Calculated properties

According to HSE06 on r2SCAN geometries, an O vacancy holding one H (charge 0; with one electron trapped on metals) in amorphous In-Ga-Zn oxide (In:Ga:Zn = 2:3:1) (remark: not checked against measurements; a learned potential made the glass; such forms are almost never the stable ones; some sites may ionize in a larger cell) has a standard deviation of the whole ESR pattern from In, Ga and H hyperfine splittings (mean over 8 sites) of 253.0 mT, a standard deviation of the whole ESR pattern from In, Ga and H hyperfine splittings (lowest of 8 sites) of 65.4 mT, a standard deviation of the whole ESR pattern from In, Ga and H hyperfine splittings (highest of 8 sites) of 626.0 mT and a scatter (1σ) of the standard deviation of the whole ESR pattern from In, Ga and H hyperfine splittings (over 8 sites) of 192.9 mT.
According to HSE06 on r2SCAN geometries, an O vacancy (charge +1; the missing O was bonded to 1 In, 2 Ga and 1 Zn; nearest metals Ga at 1.8 Å, In at 2.4 Å, Ga at 2.4 Å, Zn at 2.4 Å and Ga at 3.5 Å) in amorphous oxide with a metal composition of In:Ga:Zn = 1:2:1 (remark: not checked against measurements; a learned potential made the glass; this form is never the stable one in HSE06) has a standard deviation of the whole ESR pattern from In, Ga and H hyperfine splittings of 84.4 mT, a standard deviation of the whole ESR pattern from In, Ga and H hyperfine splittings (without the nucleus that adds most) of 13.3 mT and a participation ratio of the spin (as a share of a cell of about 170 atoms) of 0.029.
At the HSE06 on r2SCAN geometries level, an O vacancy (charge +1; the missing O was bonded to 1 In and 2 Ga; nearest metals Ga at 1.7 Å, In at 2.1 Å, Ga at 2.5 Å, In at 3.1 Å and Ga at 3.6 Å) in a-InGaO (In:Ga = 1:2) (remark: not checked against measurements; a learned potential made the glass; this form is never the stable one in HSE06) shows a standard deviation of the whole ESR pattern from In, Ga and H hyperfine splittings of 160.6 mT, a standard deviation of the whole ESR pattern from In, Ga and H hyperfine splittings (without the nucleus that adds most) of 55.4 mT and a participation ratio of the spin (as a share of a cell of about 180 atoms) of 0.040.
At the LAK on r2SCAN geometries level, an O vacancy (charge +1; the missing O was bonded to 3 Ga; nearest metals Ga at 1.7 Å, Ga at 2.3 Å, Ga at 3.1 Å, Ga at 3.3 Å and Ga at 3.6 Å) in Ga<sub>2</sub>O<sub>3</sub> (amorphous) (remark: not checked against measurements; a learned potential made the glass; this form is never the stable one in HSE06) shows a standard deviation of the whole ESR pattern from In, Ga and H hyperfine splittings of 170.1 mT, a standard deviation of the whole ESR pattern from In, Ga and H hyperfine splittings (without the nucleus that adds most) of 3.5 mT and a participation ratio of the spin (as a share of a cell of about 180 atoms) of 0.020.
At the HSE06 on r2SCAN geometries level, an O vacancy (charge +1; the missing O was bonded to 2 In and 1 Ga; nearest metals Ga at 1.8 Å, In at 2.2 Å, In at 2.2 Å, Ga at 3.3 Å and Ga at 3.5 Å) in amorphous oxide with a metal composition of In:Ga:Zn = 1:1:2 (remark: not checked against measurements; a learned potential made the glass; it may ionize in a larger cell; this form is never the stable one in HSE06) shows a standard deviation of the whole ESR pattern from In, Ga and H hyperfine splittings of 117.5 mT, a standard deviation of the whole ESR pattern from In, Ga and H hyperfine splittings (without the nucleus that adds most) of 58.9 mT and a participation ratio of the spin (as a share of a cell of about 160 atoms) of 0.073.
According to HSE06 on r2SCAN geometries, an O vacancy holding one H (charge 0; as H on metal; the missing O was bonded to 2 In, 1 Ga and 1 Zn; nearest metals Zn at 2.1 Å, In at 2.2 Å, In at 2.2 Å, Ga at 2.2 Å and Zn at 3.4 Å) in amorphous oxide with a metal composition of In:Ga:Zn = 2:1:3 (remark: not checked against measurements; a learned potential made the glass; this form is never the stable one in HSE06) has a standard deviation of the whole ESR pattern from In, Ga and H hyperfine splittings of 151.3 mT, a standard deviation of the whole ESR pattern from In, Ga and H hyperfine splittings (without the nucleus that adds most) of 40.2 mT and a participation ratio of the spin (as a share of a cell of about 160 atoms) of 0.051.
At the r2SCAN level, an O vacancy (charge +1; the missing O was bonded to 2 In, 1 Ga and 1 Zn; nearest metals In at 1.7 Å, Ga at 1.8 Å, Zn at 2.6 Å, In at 2.6 Å and Ga at 3.7 Å) in amorphous oxide with a metal composition of In:Ga:Zn = 1:3:2 (remark: not checked against measurements; a learned potential made the glass; this form is never the stable one in HSE06) shows a standard deviation of the whole ESR pattern from In, Ga and H hyperfine splittings of 305.4 mT, a standard deviation of the whole ESR pattern from In, Ga and H hyperfine splittings (without the nucleus that adds most) of 9.1 mT and a participation ratio of the spin (as a share of a cell of about 170 atoms) of 0.050.
At the HSE06 on r2SCAN geometries level, an O vacancy holding one H (charge 0; as H on metal; the missing O was bonded to 2 Ga and 2 Zn; nearest metals Ga at 1.8 Å, Zn at 2.6 Å, Zn at 2.8 Å, Zn at 3.3 Å and Ga at 3.4 Å) in a-GaZnO (Ga:Zn = 1:2) (remark: not checked against measurements; a learned potential made the glass; this form is never the stable one in HSE06) shows a standard deviation of the whole ESR pattern from In, Ga and H hyperfine splittings of 61.2 mT, a standard deviation of the whole ESR pattern from In, Ga and H hyperfine splittings (without the nucleus that adds most) of 0.2 mT and a participation ratio of the spin (as a share of a cell of about 160 atoms) of 0.041.
According to HSE06 on r2SCAN geometries, an O vacancy (charge +1; the missing O was bonded to 1 In, 1 Ga and 1 Zn; nearest metals Zn at 1.7 Å, Ga at 2.0 Å, In at 2.2 Å, Ga at 2.8 Å and Zn at 3.5 Å) in amorphous oxide with a metal composition of In:Ga:Zn = 2:1:1 (remark: not checked against measurements; a learned potential made the glass; it may ionize in a larger cell; this form is never the stable one in HSE06) has a standard deviation of the whole ESR pattern from In, Ga and H hyperfine splittings of 61.9 mT, a standard deviation of the whole ESR pattern from In, Ga and H hyperfine splittings (without the nucleus that adds most) of 11.0 mT and a participation ratio of the spin (as a share of a cell of about 170 atoms) of 0.050.
According to r2SCAN, an O vacancy (charge +1; the missing O was bonded to 1 In and 2 Zn; nearest metals Zn at 1.7 Å, In at 1.9 Å, Zn at 2.3 Å, In at 3.3 Å and Zn at 3.3 Å) in amorphous InGaZnO4 (cooled at 270 K/ps) (remark: not checked against measurements; a learned potential made the glass; it may ionize in a larger cell; this form is never the stable one in HSE06) has a standard deviation of the whole ESR pattern from In, Ga and H hyperfine splittings of 394.3 mT, a standard deviation of the whole ESR pattern from In, Ga and H hyperfine splittings (without the nucleus that adds most) of 20.4 mT and a participation ratio of the spin (as a share of a cell of about 170 atoms) of 0.046.
According to LAK on r2SCAN geometries, an O vacancy (charge +1; the missing O was bonded to 1 Ga and 2 Zn; nearest metals Ga at 1.7 Å, Zn at 1.9 Å, Zn at 2.8 Å, Ga at 3.3 Å and Zn at 3.4 Å) in amorphous In-Ga-Zn oxide (In:Ga:Zn = 1:1:4) (remark: not checked against measurements; a learned potential made the glass; this form is never the stable one in HSE06) has a standard deviation of the whole ESR pattern from In, Ga and H hyperfine splittings of 51.2 mT, a standard deviation of the whole ESR pattern from In, Ga and H hyperfine splittings (without the nucleus that adds most) of 1.1 mT and a participation ratio of the spin (as a share of a cell of about 160 atoms) of 0.051.
At the LAK on r2SCAN geometries level, an O vacancy (charge +1; the missing O was bonded to 1 Ga and 3 Zn; nearest metals Ga at 1.7 Å, Zn at 1.9 Å, Zn at 2.2 Å, Zn at 2.7 Å and Zn at 3.3 Å) in a-GaZnO (Ga:Zn = 1:5) (remark: not checked against measurements; a learned potential made the glass; the structure isn't a minimum in HSE06; this form is never the stable one in HSE06) shows a standard deviation of the whole ESR pattern from In, Ga and H hyperfine splittings of 18.0 mT, a standard deviation of the whole ESR pattern from In, Ga and H hyperfine splittings (without the nucleus that adds most) of 0.2 mT and a participation ratio of the spin (as a share of a cell of about 150 atoms) of 0.074.
According to LAK on r2SCAN geometries, an O vacancy holding one H (charge 0; as H on metal; the missing O was bonded to 2 In, 1 Ga and 1 Zn; nearest metals Zn at 1.9 Å, Ga at 2.0 Å, In at 2.1 Å, In at 2.2 Å and Ga at 3.7 Å) in amorphous In-Ga-Zn oxide (In:Ga:Zn = 3:1:2) (remark: not checked against measurements; a learned potential made the glass; it may ionize in a larger cell; this form is never the stable one in HSE06) has a standard deviation of the whole ESR pattern from In, Ga and H hyperfine splittings of 669.1 mT, a standard deviation of the whole ESR pattern from In, Ga and H hyperfine splittings (without the nucleus that adds most) of 36.4 mT and a participation ratio of the spin (as a share of a cell of about 170 atoms) of 0.035.
At the HSE06 on r2SCAN geometries level, interstitial H (charge 0; as H on metal; nearest metals Zn at 1.7 Å, Zn at 1.7 Å, Ga at 2.5 Å, Zn at 2.9 Å and In at 3.4 Å) in amorphous In-Ga-Zn oxide (In:Ga:Zn = 1:3:6) (remark: not checked against measurements; a learned potential made the glass; the structure isn't a minimum in HSE06; this form is never the stable one in HSE06) shows a standard deviation of the whole ESR pattern from In, Ga and H hyperfine splittings of 15.6 mT, a standard deviation of the whole ESR pattern from In, Ga and H hyperfine splittings (without the nucleus that adds most) of 2.7 mT and a participation ratio of the spin (as a share of a cell of about 150 atoms) of 0.049.
At the HSE06 on r2SCAN geometries level, an O vacancy (charge +1; the missing O was bonded to 1 In and 2 Ga; nearest metals Ga at 1.8 Å, In at 1.9 Å, Ga at 2.9 Å, In at 3.0 Å and Zn at 3.3 Å) in amorphous oxide with a metal composition of In:Ga:Zn = 4:2:3 (remark: not checked against measurements; a learned potential made the glass; this form is never the stable one in HSE06) shows a standard deviation of the whole ESR pattern from In, Ga and H hyperfine splittings of 306.1 mT, a standard deviation of the whole ESR pattern from In, Ga and H hyperfine splittings (without the nucleus that adds most) of 27.6 mT and a participation ratio of the spin (as a share of a cell of about 170 atoms) of 0.045.
At the LAK on r2SCAN geometries level, an O vacancy (charge +1; the missing O was bonded to 3 Ga; nearest metals Ga at 2.0 Å, Ga at 2.0 Å, Ga at 2.4 Å, In at 3.4 Å and Ga at 3.7 Å) in amorphous In-Ga oxide (In:Ga = 1:1) (remark: not checked against measurements; a learned potential made the glass; it may ionize in a larger cell; this form is never the stable one in HSE06) shows a standard deviation of the whole ESR pattern from In, Ga and H hyperfine splittings of 148.5 mT, a standard deviation of the whole ESR pattern from In, Ga and H hyperfine splittings (without the nucleus that adds most) of 32.1 mT and a participation ratio of the spin (as a share of a cell of about 180 atoms) of 0.023.
At the HSE06 on r2SCAN geometries level, an O vacancy (charge +1; the missing O was bonded to 1 In and 2 Ga; nearest metals Ga at 1.7 Å, In at 2.2 Å, Ga at 2.7 Å, In at 3.4 Å and Ga at 3.4 Å) in amorphous In-Ga-Zn oxide (In:Ga:Zn = 1:4:1) (remark: not checked against measurements; a learned potential made the glass; this form is never the stable one in HSE06) shows a standard deviation of the whole ESR pattern from In, Ga and H hyperfine splittings of 122.7 mT, a standard deviation of the whole ESR pattern from In, Ga and H hyperfine splittings (without the nucleus that adds most) of 74.6 mT and a participation ratio of the spin (as a share of a cell of about 170 atoms) of 0.032.
At the LAK on r2SCAN geometries level, an O vacancy (charge +1; the missing O was bonded to 3 In and 1 Ga; nearest metals In at 1.9 Å, Ga at 2.0 Å, In at 2.7 Å, In at 2.7 Å and In at 3.6 Å) in amorphous oxide with a metal composition of In:Ga:Zn = 3:1:1 (remark: not checked against measurements; a learned potential made the glass; this form is never the stable one in HSE06) shows a standard deviation of the whole ESR pattern from In, Ga and H hyperfine splittings of 235.6 mT, a standard deviation of the whole ESR pattern from In, Ga and H hyperfine splittings (without the nucleus that adds most) of 23.1 mT and a participation ratio of the spin (as a share of a cell of about 170 atoms) of 0.057.
According to LAK on r2SCAN geometries, an O vacancy (charge +1; the missing O was bonded to 3 In and 1 Ga; nearest metals In at 1.9 Å, In at 2.3 Å, In at 2.5 Å, Ga at 2.8 Å and In at 3.8 Å) in amorphous In-Ga-Zn oxide (In:Ga:Zn = 3:2:1) (remark: not checked against measurements; a learned potential made the glass; it may ionize in a larger cell; this form is never the stable one in HSE06) has a standard deviation of the whole ESR pattern from In, Ga and H hyperfine splittings of 246.2 mT, a standard deviation of the whole ESR pattern from In, Ga and H hyperfine splittings (without the nucleus that adds most) of 61.5 mT and a participation ratio of the spin (as a share of a cell of about 170 atoms) of 0.062.
According to LAK on r2SCAN geometries, an O vacancy holding one H (charge 0; as H on metal; the missing O was bonded to 2 Ga and 1 Zn; nearest metals Ga at 1.9 Å, Ga at 2.0 Å, Zn at 2.1 Å, Ga at 2.6 Å and Zn at 3.1 Å) in a-GaZnO (Ga:Zn = 2:1) (remark: not checked against measurements; a learned potential made the glass; this form is never the stable one in HSE06) has a standard deviation of the whole ESR pattern from In, Ga and H hyperfine splittings of 88.2 mT, a standard deviation of the whole ESR pattern from In, Ga and H hyperfine splittings (without the nucleus that adds most) of 5.4 mT and a participation ratio of the spin (as a share of a cell of about 170 atoms) of 0.037.
According to r2SCAN, interstitial H (charge 0; as H on metal; nearest metals Zn at 1.8 Å, Zn at 1.8 Å, Zn at 1.8 Å, In at 2.9 Å and Zn at 3.3 Å) in amorphous oxide with a metal composition of In:Ga:Zn = 5:1:6 (remark: not checked against measurements; a learned potential made the glass; the structure isn't a minimum in HSE06; this form is never the stable one in HSE06) has a standard deviation of the whole ESR pattern from In, Ga and H hyperfine splittings of 10.9 mT, a standard deviation of the whole ESR pattern from In, Ga and H hyperfine splittings (without the nucleus that adds most) of 7.9 mT and a participation ratio of the spin (as a share of a cell of about 160 atoms) of 0.084.
At the LAK on r2SCAN geometries level, an O vacancy holding one H (charge 0; as H on metal; the missing O was bonded to 3 Ga; nearest metals Ga at 1.6 Å, Ga at 1.8 Å, Ga at 2.3 Å, Ga at 3.4 Å and Ga at 3.5 Å) in a-GaZnO (Ga:Zn = 5:1) (remark: not checked against measurements; a learned potential made the glass; this form is never the stable one in HSE06) shows a standard deviation of the whole ESR pattern from In, Ga and H hyperfine splittings of 166.9 mT, a standard deviation of the whole ESR pattern from In, Ga and H hyperfine splittings (without the nucleus that adds most) of 8.6 mT and a participation ratio of the spin (as a share of a cell of about 170 atoms) of 0.021.
According to r2SCAN, an O vacancy (charge +1; the missing O was bonded to 4 In; nearest metals In at 2.1 Å, In at 2.2 Å, In at 2.4 Å, In at 2.5 Å and Ga at 3.4 Å) in a-InGaO (In:Ga = 2:1) (remark: not checked against measurements; a learned potential made the glass; it may ionize in a larger cell; this form is never the stable one in HSE06) has a standard deviation of the whole ESR pattern from In, Ga and H hyperfine splittings of 179.1 mT, a standard deviation of the whole ESR pattern from In, Ga and H hyperfine splittings (without the nucleus that adds most) of 95.0 mT and a participation ratio of the spin (as a share of a cell of about 180 atoms) of 0.133.
According to HSE06 on r2SCAN geometries, an O vacancy holding one H (charge 0; as H on metal; the missing O was bonded to 1 In and 2 Ga; nearest metals In at 1.9 Å, Ga at 2.0 Å, Ga at 2.3 Å, Ga at 3.2 Å and Ga at 3.6 Å) in a-InGaO (In:Ga = 1:5) (remark: not checked against measurements; a learned potential made the glass; this form is never the stable one in HSE06) has a standard deviation of the whole ESR pattern from In, Ga and H hyperfine splittings of 274.3 mT, a standard deviation of the whole ESR pattern from In, Ga and H hyperfine splittings (without the nucleus that adds most) of 48.9 mT and a participation ratio of the spin (as a share of a cell of about 180 atoms) of 0.044.